Task: estimate the HSE result for TaPt₂ in Cmcm (+1.5% shear strain between [001] and [100]).
Answer: calculated energy gap 0.00 eV

Q: What does DD-r2SCANH+SOC give for Rb₂CaThTe₄ in P2/m?
A: The calculated energy gap is 2.41 eV.

Q: What does HSE give for In₂Al₃As₃P₂ in R3m?
A: The calculated energy gap is 2.14 eV.

Q: What does DD-r2SCANH give for zinc titanium nitride in I4̄2d (on the lattice of ZnHfN2)?
A: The calculated energy gap is 2.77 eV.